Relaxed structures from a DFT study of a free-standing (010) film of 6 cation layers cut from polar orthorhombic (Pca21) Hf0.5Zr0.5O2; polar axis c, Hf and Zr in alternate planes, 2×1 cell, bare, doped with 1 Ge for Hf per 53 Å² cell

They can include metastable forms, forms that only their symmetry keeps from distorting, and reference structures, such as a clean host or a free molecule. Many lattices were held, and may come from another functional. Learned potentials proposed many of the starting structures, and made any amorphous part.

A film (1 Ge, 11 Hf, 48 O and 12 Zr atoms), relaxed in r2SCAN+rVV10:
72
Lattice="10.1229 0 0 -0.0189 5.2481 0 0 0 29" pbc="T T F"
O 2.139 4.445 6.983
O 5.002 4.371 7.004
O 10.048 1.371 7.174
O 7.221 1.446 7.303
Zr 3.488 3.459 7.949
Hf 6.235 0.03 8.239
Hf 1.163 0.31 8.273
Zr 8.749 2.217 8.349
O 2.324 1.932 8.857
O -0.005 3.886 9.117
O 7.51 3.877 9.097
O 5.031 1.149 9.461
O 4.956 3.747 9.462
O 2.534 4.53 9.552
O 7.568 1.144 9.795
O 10.089 1.282 9.822
Hf 6.253 2.609 10.545
Hf 1.321 2.855 10.538
Zr 8.801 4.936 10.62
Zr 4.101 5.124 10.84
O 8.111 3.152 11.538
O 3.108 3.193 11.585
O 0.471 4.424 11.632
O 5.73 4.258 11.766
O 5.441 1.562 12.117
O 2.977 0.614 12.31
O 0.632 1.885 12.321
O 8.189 0.557 12.389
Hf 1.231 0.095 13.285
Zr 3.757 2.383 13.308
Zr 8.901 2.373 13.25
Hf 6.379 0.079 13.397
O 0.001 3.768 14.337
O 5.062 3.759 14.307
O 7.586 3.921 14.308
O 2.511 3.958 14.275
O 5.075 1.163 14.649
O 0.003 1.115 14.667
O 2.537 1.294 14.683
O 7.583 1.346 14.683
Hf 1.303 2.69 15.576
Hf 6.292 2.727 15.702
Zr 3.827 5.017 15.726
Zr 8.803 4.988 15.673
O 3.083 3.224 16.592
O 8.023 3.238 16.7
O 5.657 4.515 16.669
O 0.337 4.141 16.882
O 0.672 1.575 17.172
O 8.096 0.595 17.333
O 3.075 0.598 17.438
O 5.533 1.827 17.368
Zr 9.191 2.406 18.133
Hf 6.378 0.253 18.445
Zr 3.748 2.37 18.358
Hf 1.209 5.186 18.405
O 2.643 3.911 19.135
O 5.079 3.938 19.194
O 9.841 0.802 19.354
O 7.582 1.907 19.437
O 0.196 3.47 19.537
O 5.022 1.292 19.898
O 2.322 1.38 19.898
O 7.412 4.566 20.161
Zr 3.69 4.869 20.638
Hf 6.239 2.958 20.739
Ge 1.243 2.633 20.768
Zr 8.594 0.844 21.001
O 2.154 3.867 21.6
O 0.138 1.729 21.772
O 4.96 4.019 21.819
O 7.306 1.894 22.017

A film (1 Ge, 11 Hf, 48 O and 12 Zr atoms), relaxed in r2SCAN+rVV10:
72
Lattice="10.1229 0 0 -0.0189 5.2481 0 0 0 29" pbc="T T F"
O 2.127 4.432 6.985
O 4.99 4.353 7
O 10.036 1.357 7.179
O 7.212 1.431 7.304
Zr 3.475 3.443 7.948
Hf 6.224 0.013 8.235
Hf 1.151 0.295 8.277
Zr 8.738 2.202 8.354
O 2.311 1.918 8.858
O 7.499 3.861 9.097
O 10.106 3.873 9.125
O 5.018 1.133 9.452
O 4.942 3.731 9.458
O 2.52 4.514 9.554
O 7.557 1.128 9.797
O 10.08 1.267 9.83
Hf 6.241 2.593 10.54
Hf 1.31 2.841 10.544
Zr 8.79 4.92 10.626
Zr 4.09 5.11 10.837
O 8.101 3.139 11.544
O 3.101 3.168 11.581
O 0.454 4.403 11.648
O 5.731 4.251 11.748
O 5.423 1.545 12.103
O 2.956 0.583 12.309
O 0.623 1.871 12.338
O 8.187 0.554 12.396
Hf 1.213 0.076 13.305
Zr 3.731 2.346 13.306
Zr 8.901 2.37 13.258
Hf 6.373 0.058 13.383
O 5.049 3.729 14.278
O 2.493 3.925 14.279
O 7.582 3.914 14.303
O -0.008 3.759 14.374
O 5.054 1.12 14.618
O -0.004 1.11 14.698
O 2.513 1.261 14.684
O 7.574 1.327 14.7
Hf 1.306 2.666 15.621
Hf 6.266 2.705 15.659
Zr 3.795 4.969 15.717
Zr 8.799 4.993 15.691
O 3.108 3.146 16.582
O 7.972 3.274 16.704
O 5.613 4.461 16.672
O 0.33 4.148 16.912
O 0.652 1.602 17.251
O 5.513 1.738 17.258
O 2.996 0.491 17.415
O 8.166 0.624 17.399
Zr 9.155 2.519 18.144
Hf 6.366 0.201 18.372
Zr 3.781 2.212 18.365
Hf 1.17 5.215 18.488
O 2.586 3.727 19.182
O 5.214 3.657 19.235
O 7.485 2.07 19.431
O 9.923 1.105 19.543
O 0.03 3.733 19.543
O 4.951 0.985 19.645
O 2.407 1.159 19.916
O 7.444 4.668 20.123
Ge 6.426 3.241 20.632
Zr 3.762 4.729 20.627
Hf 1.199 2.606 20.776
Zr 8.48 1.015 21.062
O 2.274 3.925 21.73
O 5.225 4.025 21.716
O 7.159 2.203 21.87
O 10.045 1.765 22.015

A film (1 Ge, 11 Hf, 48 O and 12 Zr atoms), relaxed in r2SCAN+rVV10:
72
Lattice="10.1229 0 0 -0.0189 5.2481 0 0 0 28.9" pbc="T T F"
O 2.141 4.432 6.99
O 5.004 4.357 7.007
O 10.052 1.358 7.181
O 7.225 1.433 7.308
Zr 3.491 3.445 7.953
Hf 6.239 0.017 8.242
Hf 1.166 0.297 8.281
Zr 8.753 2.204 8.356
O 2.328 1.919 8.863
O -0.001 3.874 9.126
O 7.513 3.864 9.1
O 5.035 1.134 9.466
O 4.958 3.732 9.465
O 2.536 4.515 9.559
O 7.572 1.13 9.799
O 10.094 1.271 9.831
Hf 6.258 2.596 10.547
Hf 1.326 2.843 10.548
Zr 8.807 4.923 10.628
Zr 4.103 5.109 10.844
O 8.122 3.137 11.538
O 3.115 3.172 11.591
O 0.478 4.411 11.643
O 5.743 4.252 11.758
O 5.443 1.554 12.12
O 2.984 0.588 12.326
O 0.643 1.87 12.337
O 8.198 0.549 12.395
Hf 1.235 0.079 13.305
Zr 3.753 2.357 13.318
Zr 8.909 2.365 13.255
Hf 6.378 0.069 13.393
O 5.06 3.749 14.3
O 0.006 3.761 14.342
O 2.515 3.931 14.294
O 7.585 3.904 14.283
O 0.013 1.115 14.696
O 5.076 1.147 14.651
O 2.542 1.264 14.704
O 7.584 1.325 14.69
Hf 1.325 2.679 15.596
Hf 6.282 2.719 15.68
Zr 8.802 4.981 15.661
Zr 3.837 4.986 15.754
O 3.127 3.176 16.608
O 8.032 3.225 16.643
O 5.681 4.504 16.676
O 0.366 4.149 16.861
O 0.723 1.584 17.235
O 8.151 0.569 17.366
O 5.549 1.807 17.35
O 3.093 0.516 17.486
Zr 9.189 2.453 18.079
Zr 3.778 2.288 18.398
Hf 6.389 0.28 18.458
Hf 1.177 5.176 18.457
O 2.547 3.739 19.215
O 5.111 3.928 19.231
O 7.606 2.017 19.391
O 9.891 0.967 19.478
O 0.024 3.65 19.454
O 2.393 1.194 19.916
O 5.04 1.272 19.869
O 7.527 4.769 20.228
Zr 3.68 4.825 20.651
Ge 8.476 1.012 20.823
Hf 1.118 2.594 20.762
Zr 6.32 3.063 20.844
O 2.163 3.956 21.695
O 9.834 1.661 21.813
O 7.216 1.698 21.91
O 4.983 4.035 21.879

A film (1 Ge, 11 Hf, 48 O and 12 Zr atoms), relaxed in r2SCAN+rVV10:
72
Lattice="10.1229 0 0 -0.0189 5.2481 0 0 0 29" pbc="T T F"
O 5.041 4.337 7.03
O 2.177 4.398 6.999
O 10.081 1.326 7.189
O 7.253 1.408 7.332
Zr 3.527 3.42 7.97
Hf 1.199 0.266 8.286
Hf 6.254 5.237 8.27
Zr 8.787 2.176 8.369
O 2.361 1.89 8.868
O 0.032 3.842 9.13
O 7.551 3.837 9.128
O 5.07 1.103 9.496
O 5 3.702 9.489
O 2.575 4.489 9.567
O 7.608 1.105 9.825
O 0.002 1.238 9.832
Hf 6.289 2.563 10.577
Hf 1.361 2.811 10.551
Zr 8.843 4.895 10.641
Zr 4.138 5.073 10.869
O 3.148 3.147 11.601
O 8.139 3.114 11.569
O 0.519 4.389 11.631
O 5.753 4.201 11.816
O 5.49 1.509 12.153
O 3.012 0.583 12.323
O 0.653 1.84 12.32
O 8.22 0.495 12.427
Hf 1.264 0.06 13.293
Zr 3.801 2.344 13.331
Zr 8.931 2.326 13.267
Hf 6.419 0.024 13.441
O 0.024 3.725 14.291
O 2.556 3.926 14.264
O 5.116 3.702 14.353
O 7.636 3.881 14.402
O 0.034 1.094 14.668
O 5.116 1.117 14.681
O 2.561 1.268 14.689
O 7.627 1.304 14.737
Hf 1.302 2.67 15.588
Zr 3.832 4.974 15.715
Zr 8.882 4.971 15.705
Hf 6.361 2.689 15.753
O 3.143 3.169 16.57
O 0.6 4.409 16.588
O 5.744 4.487 16.683
O 8.188 3.181 16.841
O 0.496 1.786 17.249
O 3.022 0.56 17.397
O 8.194 0.585 17.437
O 5.543 1.787 17.372
Ge 9.011 2.217 18.165
Zr 3.708 2.307 18.333
Zr 1.081 5.213 18.336
Hf 6.353 0.214 18.456
O 2.423 3.787 19.112
O 4.943 3.931 19.137
O 9.908 3.595 19.15
O 7.564 1.966 19.403
O 9.873 1.06 19.469
O 2.362 1.301 19.818
O 4.996 1.264 19.856
O 7.268 4.605 20.209
Hf 1.01 2.689 20.552
Zr 3.537 4.868 20.575
Hf 6.098 2.972 20.697
Zr 8.452 0.895 21.067
O 1.873 4.196 21.497
O 4.757 3.934 21.772
O 9.969 1.871 21.898
O 7.08 1.867 22.001

A film (1 Ge, 11 Hf, 48 O and 12 Zr atoms), relaxed in r2SCAN+rVV10:
72
Lattice="10.1229 0 0 -0.0189 5.2481 0 0 0 28.9" pbc="T T F"
O 2.178 4.423 7.019
O 5.043 4.358 7.05
O 10.091 1.362 7.202
O 7.262 1.429 7.334
Zr 3.529 3.449 7.994
Hf 6.276 0.022 8.281
Hf 1.201 0.294 8.303
Zr 8.789 2.205 8.376
O 2.362 1.919 8.893
O 0.032 3.872 9.147
O 7.552 3.87 9.139
O 5.07 1.139 9.503
O 5.002 3.733 9.515
O 2.578 4.524 9.586
O 7.603 1.141 9.831
O -0.005 1.263 9.84
Hf 6.293 2.595 10.604
Hf 1.355 2.84 10.561
Zr 8.827 4.927 10.652
Zr 4.156 5.114 10.885
O 8.138 3.147 11.589
O 3.125 3.214 11.642
O 0.489 4.407 11.656
O 5.764 4.244 11.834
O 5.477 1.548 12.167
O 3.019 0.636 12.328
O 0.661 1.871 12.311
O 8.196 0.544 12.425
Hf 1.3 0.065 13.27
Zr 8.94 2.342 13.283
Zr 3.788 2.386 13.35
Hf 6.434 0.057 13.476
O 2.55 3.968 14.33
O 0.049 3.693 14.394
O 5.095 3.743 14.359
O 7.646 3.934 14.437
O 0.041 1.031 14.568
O 5.105 1.144 14.693
O 2.561 1.314 14.715
O 7.635 1.351 14.767
Hf 1.309 2.673 15.672
Hf 6.283 2.705 15.745
Zr 8.99 4.984 15.729
Zr 3.801 5.025 15.782
O 3.063 3.24 16.668
O 5.61 4.463 16.729
O 8.063 3.194 16.833
O 0.49 4.22 16.887
O 0.182 1.534 16.989
O 8.05 0.441 17.428
O 2.884 0.662 17.42
O 5.433 1.775 17.358
Ge 8.755 2.038 17.943
Zr 3.667 2.362 18.437
Zr 1.081 0.146 18.507
Hf 6.232 0.185 18.507
O 2.367 3.865 19.238
O 4.894 3.923 19.222
O 9.909 1.79 19.318
O 7.465 1.896 19.282
O 4.972 1.288 19.909
O 2.333 1.358 19.906
O 10.084 4.515 20.045
O 7.282 4.573 20.106
Hf 6.207 2.939 20.739
Zr 3.632 4.899 20.729
Zr 8.675 0.844 20.849
Hf 1.072 2.932 20.774
O 4.984 4.026 21.828
O 2.225 4.089 21.838
O 0.001 1.719 21.876
O 7.286 1.779 21.881

A film (1 Ge, 11 Hf, 48 O and 12 Zr atoms), relaxed in r2SCAN+rVV10:
72
Lattice="10.1229 0 0 -0.0189 5.2481 0 0 0 28.9" pbc="T T F"
O 2.268 4.39 7.004
O 5.138 4.301 7.074
O 0.014 1.31 7.196
O 7.318 1.378 7.368
Zr 3.606 3.41 7.999
Hf 1.267 0.247 8.278
Hf 6.316 5.227 8.327
Zr 8.852 2.156 8.388
O 2.419 1.882 8.866
O 0.091 3.825 9.1
O 7.607 3.81 9.202
O 5.117 1.106 9.509
O 5.053 3.697 9.551
O 2.644 4.485 9.571
O 0.06 1.223 9.831
O 7.659 1.105 9.875
Hf 1.428 2.806 10.524
Hf 6.347 2.565 10.633
Zr 8.901 4.871 10.65
Zr 4.201 5.088 10.925
O 0.609 4.415 11.537
O 3.181 3.185 11.637
O 8.299 3.096 11.659
O 5.923 4.272 11.805
O 5.389 1.502 12.115
O 2.933 0.595 12.291
O 0.624 1.924 12.332
O 8.419 0.483 12.47
Ge 9.041 2.236 13.106
Zr 1.155 0.022 13.25
Hf 6.521 0.166 13.422
Zr 3.734 2.31 13.356
O 7.429 2.029 14.021
O 5.004 3.74 14.268
O 9.904 3.699 14.263
O 2.399 3.882 14.291
O 9.99 1.17 14.534
O 5.114 1.13 14.711
O 2.46 1.217 14.704
O 7.394 4.502 15.001
Hf 1.161 2.631 15.521
Hf 6.284 2.701 15.677
Zr 3.764 4.908 15.712
Zr 8.97 0.022 15.949
O 8.024 1.87 16.538
O 2.937 3.118 16.603
O 5.428 4.29 16.769
O 0.295 4.037 16.911
O 0.379 1.415 17.054
O 5.458 1.643 17.339
O 2.929 0.489 17.417
O 7.987 4.501 17.672
Zr 9.012 2.69 18.147
Zr 3.71 2.253 18.31
Hf 1.185 0.02 18.495
Hf 6.244 0.023 18.478
O 2.424 3.709 19.212
O 4.955 3.757 19.234
O 7.522 1.682 19.257
O 10.001 1.367 19.398
O 10.012 3.992 19.702
O 4.981 1.104 19.915
O 2.382 1.18 19.873
O 7.269 4.374 20.249
Zr 3.649 4.711 20.705
Hf 1.112 2.638 20.763
Hf 6.179 2.721 20.755
Zr 8.636 0.624 20.852
O 4.889 3.721 21.844
O 2.12 3.993 21.753
O 0.014 1.484 21.896
O 7.326 1.61 21.89

A film (1 Ge, 11 Hf, 48 O and 12 Zr atoms), relaxed in r2SCAN+rVV10:
72
Lattice="10.1229 0 0 -0.0189 5.2481 0 0 0 29" pbc="T T F"
O 2.221 4.423 7.016
O 5.074 4.355 7.042
O 10.098 1.338 7.205
O 7.275 1.451 7.332
Zr 3.568 3.45 7.997
Hf 6.292 0.037 8.274
Hf 1.227 0.281 8.292
Zr 8.807 2.207 8.375
O 2.388 1.913 8.86
O 0.066 3.862 9.131
O 7.576 3.881 9.102
O 5.078 1.154 9.495
O 5.028 3.764 9.514
O 2.596 4.512 9.602
O 7.62 1.143 9.831
O 0.035 1.258 9.849
Hf 1.424 2.82 10.542
Hf 6.29 2.607 10.593
Zr 8.86 4.926 10.615
Zr 4.192 5.12 10.921
O 8.147 3.135 11.508
O 3.191 3.134 11.614
O 0.507 4.317 11.659
O 5.821 4.258 11.85
O 5.468 1.523 12.131
O 0.722 1.773 12.329
O 3.031 0.545 12.381
O 8.315 0.463 12.439
Zr 9.03 2.403 13.138
Hf 1.244 0.017 13.301
Zr 3.84 2.353 13.369
Hf 6.487 0.152 13.492
O 7.423 1.916 14.288
O 0.055 3.703 14.305
O 2.56 3.917 14.28
O 5.184 3.725 14.363
O 10.025 1.039 14.747
O 5.062 1.107 14.694
O 2.466 1.287 14.687
O 7.699 4.449 14.916
Hf 1.288 2.666 15.592
Zr 3.783 4.991 15.695
Ge 8.982 0.036 15.835
Zr 6.422 2.811 15.911
O 2.946 3.226 16.651
O 8.054 1.177 16.85
O 0.032 4.337 16.849
O 5.403 4.47 16.752
O 0.587 1.776 17.267
O 2.923 0.568 17.389
O 5.469 1.733 17.394
O 7.587 3.792 17.502
Zr 9.048 2.605 18.223
Hf 6.364 0.041 18.416
Zr 3.705 2.286 18.354
Hf 1.181 0.046 18.459
O 2.463 3.784 19.208
O 4.991 3.824 19.21
O 7.534 1.663 19.384
O 9.945 1.155 19.482
O 10.062 3.836 19.571
O 2.383 1.229 19.862
O 4.982 1.154 19.907
O 7.347 4.385 20.215
Hf 6.167 2.771 20.731
Zr 3.668 4.775 20.673
Hf 1.127 2.646 20.762
Zr 8.559 0.681 21.013
O 2.104 4.041 21.717
O 4.899 3.798 21.826
O 10.076 1.637 21.953
O 7.227 1.678 21.984

A film (1 Ge, 11 Hf, 48 O and 12 Zr atoms), relaxed in r2SCAN+rVV10:
72
Lattice="10.1229 0 0 -0.0189 5.2481 0 0 0 28.9" pbc="T T F"
O 4.954 4.317 6.996
O 2.094 4.399 6.984
O 10.019 1.349 7.146
O 7.186 1.395 7.245
Zr 3.446 3.426 7.958
Hf 6.188 0.008 8.209
Hf 1.112 0.277 8.259
Zr 8.695 2.179 8.307
O 2.275 1.9 8.868
O 7.458 3.845 9.056
O 10.069 3.855 9.102
O 4.978 1.137 9.425
O 4.904 3.729 9.473
O 2.483 4.514 9.555
O 7.504 1.113 9.738
O 10.022 1.24 9.785
Hf 6.226 2.586 10.544
Hf 1.247 2.826 10.503
Zr 8.718 4.897 10.596
Zr 4.075 5.13 10.824
O 8.072 3.118 11.508
O 2.997 3.249 11.632
O 0.353 4.347 11.665
O 5.691 4.256 11.742
O 5.377 1.565 12.094
O 0.621 1.811 12.232
O 8.059 0.571 12.304
O 3.008 0.632 12.361
Hf 1.257 0.022 13.209
Zr 8.937 2.28 13.234
Zr 3.676 2.422 13.313
Hf 6.351 0.08 13.371
O 7.611 3.895 14.238
O 5.032 3.774 14.271
O 9.941 0.729 14.36
O 2.483 4.028 14.372
O 4.989 1.181 14.612
O 0.073 3.35 14.565
O 7.528 1.313 14.688
O 2.346 1.447 14.704
Hf 6.274 2.727 15.622
Zr 8.836 4.909 15.647
Ge 1.461 2.775 15.678
Zr 3.826 5.061 15.715
O 3.028 3.21 16.604
O 5.636 4.52 16.619
O 7.957 3.241 16.689
O 0.678 1.634 16.922
O 0.418 4.146 16.853
O 8.226 0.568 17.345
O 5.547 1.81 17.291
O 3.088 0.586 17.423
Zr 9.249 2.534 18.02
Hf 1.271 0.014 18.334
Hf 6.446 0.253 18.376
Zr 3.813 2.356 18.362
O 5.069 3.934 19.125
O 2.549 3.834 19.158
O 7.677 1.945 19.348
O 0.012 1.194 19.369
O 0.002 3.827 19.459
O 5.141 1.291 19.821
O 2.543 1.322 19.854
O 7.425 4.59 20.061
Zr 3.742 4.884 20.614
Hf 1.227 2.723 20.676
Hf 6.293 2.959 20.658
Zr 8.64 0.864 20.904
O 2.214 4.114 21.65
O 5.047 4.012 21.763
O 0.034 1.739 21.868
O 7.308 1.83 21.916

A film (1 Ge, 11 Hf, 48 O and 12 Zr atoms), relaxed in r2SCAN+rVV10:
72
Lattice="10.1229 0 0 -0.0189 5.2481 0 0 0 28.9" pbc="T T F"
O 2.218 4.412 7
O 5.086 4.306 7.059
O 10.092 1.327 7.186
O 7.27 1.372 7.359
Zr 3.553 3.43 7.994
Hf 1.226 0.276 8.275
Hf 6.261 5.225 8.32
Zr 8.794 2.148 8.382
O 2.366 1.909 8.866
O 0.05 3.831 9.113
O 7.56 3.8 9.173
O 5.059 1.121 9.491
O 5.001 3.722 9.539
O 2.592 4.511 9.57
O 0.005 1.22 9.818
O 7.603 1.082 9.873
Hf 1.389 2.843 10.535
Hf 6.273 2.563 10.615
Zr 8.875 4.848 10.608
Zr 4.15 5.11 10.934
O 8.233 3.058 11.604
O 3.141 3.222 11.634
O 0.558 4.437 11.585
O 5.853 4.258 11.807
O 5.344 1.495 12.101
O 2.891 0.666 12.289
O 0.515 1.95 12.284
O 8.332 0.393 12.457
Ge 8.886 2.063 12.973
Zr 1.128 0.128 13.296
Zr 3.709 2.361 13.369
Hf 6.423 0.136 13.461
O 7.336 2.054 13.964
O 5.017 3.808 14.272
O 2.451 3.917 14.266
O 9.877 1.452 14.488
O 10.081 4.128 14.568
O 5.06 1.187 14.721
O 2.399 1.279 14.718
O 7.413 4.567 15.011
Hf 1.163 2.771 15.578
Hf 6.291 2.767 15.683
Zr 3.751 4.975 15.742
Zr 9.04 0.103 15.961
O 8.029 2.017 16.533
O 2.935 3.196 16.63
O 5.428 4.355 16.772
O 0.369 1.431 17.02
O 0.306 4.058 17.077
O 5.451 1.712 17.343
O 2.927 0.563 17.445
O 8.001 4.628 17.67
Zr 8.975 2.797 18.159
Zr 3.713 2.32 18.353
Hf 1.184 0.107 18.543
Hf 6.242 0.092 18.485
O 2.416 3.782 19.249
O 4.95 3.827 19.248
O 7.518 1.742 19.258
O 10.024 1.518 19.393
O 10.005 4.145 19.816
O 4.985 1.178 19.922
O 2.392 1.26 19.916
O 7.277 4.429 20.225
Zr 3.661 4.782 20.737
Zr 8.667 0.684 20.83
Hf 1.113 2.738 20.802
Hf 6.197 2.782 20.767
O 2.156 4.057 21.804
O 0.022 1.542 21.9
O 7.337 1.65 21.882
O 4.921 3.8 21.859
